Calculated properties

- cubic Mn-Ga compound Mn$_2$Ga$_3$ (No. 213), double counting: fixed, bands: r2scan, kelvin: 600: r²SCAN+DMFT at 600 K with a fixed double counting relative resistivity variation (assumed scattering rate 1/τ → 0.1/τ) 1 %, DMFT-calculated S²/ρ in the PM phase at 600 K 0.1 μW/(cm K²), paramagnetic DMFT electronic thermal conductivity at 600 K 7.4 W/(m K)
- Fe6CoSi (R-3m), double counting: fixed, bands: r2scan, kelvin: 600: r²SCAN+DMFT at 600 K with a fixed double counting relative resistivity variation (assumed scattering rate 1/τ → 0.1/τ) 11 %, DMFT-calculated S²/ρ in the PM phase at 600 K 0.2 μW/(cm K²), paramagnetic DMFT electronic thermal conductivity at 600 K 14.8 W/(m K)